The (001) surface plane of intermetallic FeCo$_4$Ni$_4$ [I4/mmm, No. 139] (t$_{film}$ = 5.2 Å) was studied in DFT-PBEsol, where its workfunction equals 4.92 eV.

An isolated sheet of NbSn$_3$S$_8$ (niobium tin sulfide) was studied in r2SCAN+rVV10, where its workfunction equals 5.81 eV.